DFT (r2SCAN) gives rhombohedral Sr5Al9 (R-3m, rhombohedral) (r2SCAN structure) an a-axis ρ₀λ figure of merit in the constant-mean-free-path approximation of 18.9 ×10⁻¹⁶ Ω m², a product of bulk resistivity and electron mean free path for current along c, with constant mean free path of 87.5 ×10⁻¹⁶ Ω m² and a constant-mean-free-path ρλ (harmonic mean over the three principal axes) of 25.6 ×10⁻¹⁶ Ω m².
LAK gives tetragonal Cu2As (P4/nmm, tetragonal) (remark: not checked against measurements) an a-axis ρ₀λ figure of merit in the constant-mean-free-path approximation of 9.42 ×10⁻¹⁶ Ω m², a product of bulk resistivity and electron mean free path for current along c, with constant mean free path of 13.8 ×10⁻¹⁶ Ω m² and a directionally averaged resistivity–mean free path product, constant-λ approximation of 10.5 ×10⁻¹⁶ Ω m².
RPBE gives tetragonal CaNi2Si2 (I4/mmm, tetragonal) (remark: not checked against measurements) an a-axis ρ₀λ figure of merit in the constant-mean-free-path approximation of 9.10 ×10⁻¹⁶ Ω m², a product of bulk resistivity and electron mean free path for current along c, with constant mean free path of 11.3 ×10⁻¹⁶ Ω m² and a directionally averaged resistivity–mean free path product, constant-λ approximation of 9.73 ×10⁻¹⁶ Ω m².
DFT-PBEsol predicts that spinel NiCo2S4 (r2SCAN structure) has a product of bulk resistivity and electron mean free path, ρ₀λ, for constant mean free path of 24.7 ×10⁻¹⁶ Ω m².
LAK predicts that hexagonal Ti5Ge3 (P6_3/mcm, hexagonal) (r2SCAN structure) has an a-axis ρ₀λ figure of merit in the constant-mean-free-path approximation of 29.5 ×10⁻¹⁶ Ω m², a product of bulk resistivity and electron mean free path for current along c, with constant mean free path of 17.1 ×10⁻¹⁶ Ω m² and a constant-mean-free-path ρλ (harmonic mean over the three principal axes) of 23.7 ×10⁻¹⁶ Ω m².
DFT (r2SCAN) gives Sr2Pd2Al (Fdd2) (r2SCAN structure, axes c < a < b) an a-axis ρ₀λ figure of merit in the constant-mean-free-path approximation of 34.6 ×10⁻¹⁶ Ω m², a ρ₀λ product along b (constant mean free path approximation) of 21.8 ×10⁻¹⁶ Ω m², a product of bulk resistivity and electron mean free path for current along c, with constant mean free path of 41.1 ×10⁻¹⁶ Ω m² and a constant-mean-free-path ρλ (harmonic mean over the three principal axes) of 30.3 ×10⁻¹⁶ Ω m².
DFT (r2SCAN) gives tetragonal SrNiSi3 (I4mm, tetragonal) (r2SCAN structure) an a-axis ρ₀λ figure of merit in the constant-mean-free-path approximation of 13.2 ×10⁻¹⁶ Ω m², a product of bulk resistivity and electron mean free path for current along c, with constant mean free path of 22.3 ×10⁻¹⁶ Ω m² and a constant-mean-free-path ρλ (harmonic mean over the three principal axes) of 15.3 ×10⁻¹⁶ Ω m².
hybrid DFT (HSE06) gives LiNi2P2 (I4/mmm) (r2SCAN structure) an a-axis ρ₀λ figure of merit in the constant-mean-free-path approximation of 10.8 ×10⁻¹⁶ Ω m², a product of bulk resistivity and electron mean free path for current along c, with constant mean free path of 12.4 ×10⁻¹⁶ Ω m² and a constant-mean-free-path ρλ (harmonic mean over the three principal axes) of 11.3 ×10⁻¹⁶ Ω m².
DFT-PBEsol predicts that cubic AgCdSb (F-43m, cubic) (r2SCAN structure) (remark: without dispersion, so weakly bound layers or chains may lie too far apart) has a product of bulk resistivity and electron mean free path, ρ₀λ, for constant mean free path of 16.0 ×10⁻¹⁶ Ω m².
r²SCAN + SOC gives Nb4AlC3 MAX phase (r2SCAN structure) an a-axis ρ₀λ figure of merit in the constant-mean-free-path approximation of 18.7 ×10⁻¹⁶ Ω m², a product of bulk resistivity and electron mean free path for current along c, with constant mean free path of 42.1 ×10⁻¹⁶ Ω m² and a constant-mean-free-path ρλ (harmonic mean over the three principal axes) of 23.0 ×10⁻¹⁶ Ω m².
DFT (r2SCAN) gives LaPdSb (P63/mmc) (r2SCAN structure) (remark: without dispersion, so weakly bound layers or chains may lie too far apart; its Fermi surface is small, so slight doping could change this greatly) an a-axis ρ₀λ figure of merit in the constant-mean-free-path approximation of 118 ×10⁻¹⁶ Ω m², a product of bulk resistivity and electron mean free path for current along c, with constant mean free path of 330 ×10⁻¹⁶ Ω m² and a constant-mean-free-path ρλ (harmonic mean over the three principal axes) of 150 ×10⁻¹⁶ Ω m².
RPBE gives D022 VNi3 (remark: not checked against measurements) an a-axis ρ₀λ figure of merit in the constant-mean-free-path approximation of 12.4 ×10⁻¹⁶ Ω m², a product of bulk resistivity and electron mean free path for current along c, with constant mean free path of 12.1 ×10⁻¹⁶ Ω m² and a directionally averaged resistivity–mean free path product, constant-λ approximation of 12.3 ×10⁻¹⁶ Ω m².
r²SCAN + SOC predicts that orthorhombic CaPdSn2 (Cmcm, orthorhombic) (r2SCAN structure, axes a < c < b) has an a-axis ρ₀λ figure of merit in the constant-mean-free-path approximation of 20.6 ×10⁻¹⁶ Ω m², a ρ₀λ product along b (constant mean free path approximation) of 19.5 ×10⁻¹⁶ Ω m², a product of bulk resistivity and electron mean free path for current along c, with constant mean free path of 15.6 ×10⁻¹⁶ Ω m² and a constant-mean-free-path ρλ (harmonic mean over the three principal axes) of 18.3 ×10⁻¹⁶ Ω m².
r²SCAN + SOC gives ZrNiAl-type LaPtSn (r2SCAN structure) an a-axis ρ₀λ figure of merit in the constant-mean-free-path approximation of 76.5 ×10⁻¹⁶ Ω m², a product of bulk resistivity and electron mean free path for current along c, with constant mean free path of 26.3 ×10⁻¹⁶ Ω m² and a constant-mean-free-path ρλ (harmonic mean over the three principal axes) of 46.7 ×10⁻¹⁶ Ω m².
r²SCAN + SOC predicts that Chevrel-phase LuMo6Se8 (r2SCAN structure) has an a-axis ρ₀λ figure of merit in the constant-mean-free-path approximation of 120 ×10⁻¹⁶ Ω m², a product of bulk resistivity and electron mean free path for current along c, with constant mean free path of 25.0 ×10⁻¹⁶ Ω m² and a constant-mean-free-path ρλ (harmonic mean over the three principal axes) of 53.0 ×10⁻¹⁶ Ω m².
r²SCAN + SOC gives cubic Al3Zr (remark: not checked against measurements) a product of bulk resistivity and electron mean free path, ρ₀λ, for constant mean free path of 9.73 ×10⁻¹⁶ Ω m².
DFT (r2SCAN) gives tetragonal BaCu2As2 (I4/mmm, tetragonal) (r2SCAN structure) an a-axis ρ₀λ figure of merit in the constant-mean-free-path approximation of 12.9 ×10⁻¹⁶ Ω m², a product of bulk resistivity and electron mean free path for current along c, with constant mean free path of 23.8 ×10⁻¹⁶ Ω m² and a constant-mean-free-path ρλ (harmonic mean over the three principal axes) of 15.2 ×10⁻¹⁶ Ω m².
r²SCAN + SOC predicts that ScPd (Pm-3m) (remark: not checked against measurements) has a product of bulk resistivity and electron mean free path, ρ₀λ, for constant mean free path of 7.93 ×10⁻¹⁶ Ω m².
DFT (r2SCAN) predicts that hexagonal YNb6Sn6 (P6/mmm, hexagonal) (r2SCAN structure) has an a-axis ρ₀λ figure of merit in the constant-mean-free-path approximation of 42.5 ×10⁻¹⁶ Ω m², a product of bulk resistivity and electron mean free path for current along c, with constant mean free path of 64.3 ×10⁻¹⁶ Ω m² and a constant-mean-free-path ρλ (harmonic mean over the three principal axes) of 47.9 ×10⁻¹⁶ Ω m².
LAK predicts that orthorhombic LuPtGa (Pnma, orthorhombic) (r2SCAN structure, axes b < a < c) has an a-axis ρ₀λ figure of merit in the constant-mean-free-path approximation of 11.0 ×10⁻¹⁶ Ω m², a ρ₀λ product along b (constant mean free path approximation) of 13.7 ×10⁻¹⁶ Ω m², a product of bulk resistivity and electron mean free path for current along c, with constant mean free path of 22.7 ×10⁻¹⁶ Ω m² and a constant-mean-free-path ρλ (harmonic mean over the three principal axes) of 14.4 ×10⁻¹⁶ Ω m².
RPBE predicts that alpha-ThSi2-type LaSi2 (I4_1/amd, tetragonal) (remark: not checked against measurements) has an a-axis ρ₀λ figure of merit in the constant-mean-free-path approximation of 13.5 ×10⁻¹⁶ Ω m², a product of bulk resistivity and electron mean free path for current along c, with constant mean free path of 13.5 ×10⁻¹⁶ Ω m² and a directionally averaged resistivity–mean free path product, constant-λ approximation of 13.5 ×10⁻¹⁶ Ω m².
r²SCAN + SOC gives orthorhombic Y3ReB7 (Cmcm, orthorhombic) (r2SCAN structure, axes a < c < b) an a-axis ρ₀λ figure of merit in the constant-mean-free-path approximation of 25.4 ×10⁻¹⁶ Ω m², a ρ₀λ product along b (constant mean free path approximation) of 53.1 ×10⁻¹⁶ Ω m², a product of bulk resistivity and electron mean free path for current along c, with constant mean free path of 51.2 ×10⁻¹⁶ Ω m² and a constant-mean-free-path ρλ (harmonic mean over the three principal axes) of 38.6 ×10⁻¹⁶ Ω m².
DFT-PBEsol predicts that tetragonal CaRh2Si2 (I4/mmm, tetragonal) (r2SCAN structure) has an a-axis ρ₀λ figure of merit in the constant-mean-free-path approximation of 18.5 ×10⁻¹⁶ Ω m², a product of bulk resistivity and electron mean free path for current along c, with constant mean free path of 12.9 ×10⁻¹⁶ Ω m² and a constant-mean-free-path ρλ (harmonic mean over the three principal axes) of 16.2 ×10⁻¹⁶ Ω m².
DFT-PBEsol gives orthorhombic LaNiSn2 (Cmcm, orthorhombic) (r2SCAN structure, axes a < c < b) an a-axis ρ₀λ figure of merit in the constant-mean-free-path approximation of 16.5 ×10⁻¹⁶ Ω m², a ρ₀λ product along b (constant mean free path approximation) of 23.8 ×10⁻¹⁶ Ω m², a product of bulk resistivity and electron mean free path for current along c, with constant mean free path of 15.7 ×10⁻¹⁶ Ω m² and a constant-mean-free-path ρλ (harmonic mean over the three principal axes) of 18.1 ×10⁻¹⁶ Ω m².
hybrid DFT (HSE06) gives hexagonal Zr5Sn3Si (P6_3/mcm, hexagonal) (r2SCAN structure) an a-axis ρ₀λ figure of merit in the constant-mean-free-path approximation of 32.5 ×10⁻¹⁶ Ω m², a product of bulk resistivity and electron mean free path for current along c, with constant mean free path of 15.2 ×10⁻¹⁶ Ω m² and a constant-mean-free-path ρλ (harmonic mean over the three principal axes) of 23.5 ×10⁻¹⁶ Ω m².
LAK gives L21 ScNi2Ga (r2SCAN structure) a product of bulk resistivity and electron mean free path, ρ₀λ, for constant mean free path of 8.78 ×10⁻¹⁶ Ω m².
hybrid DFT (HSE06) predicts that tetragonal LaAuSb2 (P4/nmm, tetragonal) (r2SCAN structure) (remark: without dispersion, so weakly bound layers or chains may lie too far apart) has an a-axis ρ₀λ figure of merit in the constant-mean-free-path approximation of 17.9 ×10⁻¹⁶ Ω m², a product of bulk resistivity and electron mean free path for current along c, with constant mean free path of 179 ×10⁻¹⁶ Ω m² and a constant-mean-free-path ρλ (harmonic mean over the three principal axes) of 25.6 ×10⁻¹⁶ Ω m².
DFT (r2SCAN) gives orthorhombic Ca3Pd (Pnma, orthorhombic) (r2SCAN structure, axes c < a < b) an a-axis ρ₀λ figure of merit in the constant-mean-free-path approximation of 26.8 ×10⁻¹⁶ Ω m², a ρ₀λ product along b (constant mean free path approximation) of 34.6 ×10⁻¹⁶ Ω m², a product of bulk resistivity and electron mean free path for current along c, with constant mean free path of 23.9 ×10⁻¹⁶ Ω m² and a constant-mean-free-path ρλ (harmonic mean over the three principal axes) of 27.7 ×10⁻¹⁶ Ω m².
DFT-PBEsol predicts that tetragonal Hf2Si (I4/mcm, tetragonal) (r2SCAN structure) has an a-axis ρ₀λ figure of merit in the constant-mean-free-path approximation of 29.9 ×10⁻¹⁶ Ω m², a product of bulk resistivity and electron mean free path for current along c, with constant mean free path of 11.0 ×10⁻¹⁶ Ω m² and a constant-mean-free-path ρλ (harmonic mean over the three principal axes) of 19.0 ×10⁻¹⁶ Ω m².
DFT (r2SCAN) predicts that rock-salt YAs (Fm-3m) (r2SCAN structure) has a product of bulk resistivity and electron mean free path, ρ₀λ, for constant mean free path of 103 ×10⁻¹⁶ Ω m².
LAK predicts that orthorhombic Al2NiSc (Cmcm, orthorhombic) (r2SCAN structure, axes a < c < b) has an a-axis ρ₀λ figure of merit in the constant-mean-free-path approximation of 11.7 ×10⁻¹⁶ Ω m², a ρ₀λ product along b (constant mean free path approximation) of 16.3 ×10⁻¹⁶ Ω m², a product of bulk resistivity and electron mean free path for current along c, with constant mean free path of 24.1 ×10⁻¹⁶ Ω m² and a constant-mean-free-path ρλ (harmonic mean over the three principal axes) of 15.9 ×10⁻¹⁶ Ω m².
TASK predicts that CsCl-type RuAl (remark: not checked against measurements) has a product of bulk resistivity and electron mean free path, ρ₀λ, for constant mean free path of 5.55 ×10⁻¹⁶ Ω m².